Calculated properties

AlB$_2$P$_3$ (P3m1, No. 156); GLLB-SC; hole conductivity effective mass (directional harmonic mean) 0.380 m0
Pt$_2$Re$_2$SeTe$_7$ (P3m1, No. 156); r2SCAN+rVV10; density of electronic states g(E) within roughly 0.4 eV on either side of the Fermi level 0.555 states/eV per atom
BaSrZr$_2$O$_6$ (Amm2, No. 38), +2.4% uniaxial deformation along [001]; LDA; CBM effective mass 0.51 m0
L10 PdZn (P4/mmm, No. 123), +0.8% uniaxial deformation along [001]; PBE; lowest optical-branch frequency at the BZ center (negative for an imaginary mode) 144.8 cm-1